DFT results

r2SCAN meta-GGA run on ordered MgHf0.5Ti0.5O3 in R3, #146 finished: mass density = 5.69 g/cm3, formation energy ΔE_cp relative to the most competing phases = 33 meV atom⁻¹, cohesive energy = 6.47 eV/atom
r2SCAN with spin-orbit coupling run on GaGeSe in P-3m1, #164 finished: energy gap at the r²SCAN level with spin–orbit interaction = 0.36 eV
phonons alone in r2SCAN, at 300 K run on dinickel germanide (Ni2Ge) in P-62m, #189, spin-orbit: if heavy finished: intrinsic (phonon-limited) resistivity ρ_e-ph at T = 300 K (r²SCAN plus SOC correction, if any) = 15.30 micro-ohm cm, electron mean free path λ at 300 K (r2SCAN, with any SOC correction) = 11.0 nm
r2SCAN+rVV10 run on InAl4Bi2Sb3 in I-4m2, #119, (001) facet (remark: may be polar) finished: γ_surf = 1.06 J m⁻²
perturbation theory (r2SCAN) run on full-Heusler Sr2AuBi, temperature: 600, bands: hse06, carriers: electrons, doping: 19 finished: electronic contribution to the dielectric constant as entered in AMSET = 21.8
r2SCAN+U run on CrVO3 in R3c, #161 (remark: the magnetic order is undecided) finished: net magnetization = 0.00 μB/atom
r2SCAN meta-GGA run on Ni2Si3 in P6_3/mmc, #194 finished: rigidity modulus = 71 GPa, E = 187 GPa
r2SCAN meta-GGA run on DyNiSn in Pnma, #62 finished: resistivity ρ at 300 K = 38.3 micro-ohm cm
r2SCAN+rVV10, without spin-orbit coupling, over all directions run on TlYTe4 in P4/nbm finished: electron effective mass m* = 0.34 m_e
r2SCAN meta-GGA run on Hf2TlC MAX phase finished: E_form = -0.72 eV/atom
r2SCAN meta-GGA run on Sr6Mg23In in Fm-3m, #225, (110) facet finished: γ_surf = 0.69 J m⁻²
HSE06 hybrid DFT run on Ba3Sb2 in Fddd finished: net magnetization = 0.00 μB/atom
r2SCAN+rVV10 run on LiMg4Pd4GeSb3 in R3m, #160 finished: E_form = -0.61 eV/atom
DFT (PBEsol) run on Sn2GeTa4O13 in P1, #1 finished: bulk modulus K = 107 GPa
HSE06 with spin-orbit coupling where it matters, averaged at 300 K run on rock-salt SnTe in Fm-3m finished: average hole effective mass (HSE06) = 0.04 m_e [lab value: hole mass 0.07 m_e]
r2SCAN meta-GGA run on indium sulfide (In2S3) in Fddd, #70, temperature: 300 finished: c-axis lattice thermal conductivity at 300 K from the Boltzmann transport equation with r2SCAN = 0.96 W m-1 K-1